Calculations on a (001) film of BaCaSn (about 10 Å thick, with Pd for the outermost Ba) with LDA yield an E_vac − EF of 3.61 eV.
Calculations on the (11-20) surface of SrZrPI (R3m) (4.0 Å film) with v2-sregTM yield an E_vac − EF of 2.72 eV.
Calculations on the (101) surface plane of tetragonal RuNi2Ga3 (P4/mmm) (8.4 Å slab) with r2SCAN yield an E_vac − EF of 4.57 eV.
With HSE12, we obtain for the (110) surface plane of tetragonal AgCu3 (P4/mmm) (7.6 Å slab) (remark: doubtful) an E_vac − EF of 4.21 eV.
Calculations on the (100) surface plane of tetragonal CaMgZn2Al (I-4m2) (8.4 Å slab) with PBEsol yield an E_vac − EF of 3.50 eV.
With r2SCAN, we obtain for the (110) surface plane of tetragonal CaZn2Al2 (P4/nmm) (8.3 Å slab) an E_vac − EF of 3.92 eV.
With r2SCAN, we obtain for the (11-20) surface of Ti4SnN2O (P-6m2) (4.6 Å film) an E_vac − EF of 3.29 eV.
With HSE06, we obtain for the (110) surface plane of tetragonal Hf3Pd5 (P4/mmm) (12.0 Å slab) an E_vac − EF of 4.04 eV.
With HSE06, we obtain for the (10-10) surface plane of trigonal GdLa2O3 (P-3m1) (9.2 Å slab) an E_vac − EF of 3.12 eV.
With PBEsol, we obtain for a slab model of the (110) surface of Zr2MoCu (thickness of about 7 Å, with substitution of the outermost Cu by Au) an E_vac − EF of 4.35 eV.
Calculations on the (0001) surface plane of trigonal Au6GeBi2 (P-3m1) (12.3 Å slab) with PBEsol yield an E_vac − EF of 4.65 eV.
With r2SCAN, we obtain for the (0001) surface plane of trigonal Fe7Co2 (P-3m1) (14.6 Å slab) an E_vac − EF of 3.65 eV.
With HSE06, we obtain for the (110) surface of Y5Ru4Ni (P4/mmm) (4.8 Å film) an E_vac − EF of 2.89 eV.
With r2SCAN, we obtain for the (100) surface of Sc4Ru3Co (I4/mmm) (4.4 Å film) an E_vac − EF of 3.61 eV.
With rev-vdW-DF2, we obtain for the (010) surface of HfPt3Pd4 (Immm) (8.0 Å film) an E_vac − EF of 5.12 eV.
With PBEsol, we obtain for the (110) surface plane of tetragonal Sc4WRu5 (P4/mmm) (4.4 Å slab) an E_vac − EF of 3.96 eV.